Calculated properties

Within HISS, a V_S–NH complex near the a-SiO2/monolayer MoS2 interface (located in the single layer of MoS2, 1.5 Å off interface #1) (remark: one site in one model; shallow levels aren't counted) is found to have a charge state stable throughout the bandgap of single-layer MoS2 of 0.00 e.
the hydrogen interstitial (H_i) in the vicinity of the monolayer MoS2/a-Al2O3 interface (6.5 Å from interface 1 in a-Al2O3, bonded to 1 O for q = +1 and to 2 Al for q = -1) was studied in TASK (remark: one site in one model; shallow levels aren't counted), where its charge state stable throughout the bandgap of single-layer MoS2 equals 1 e.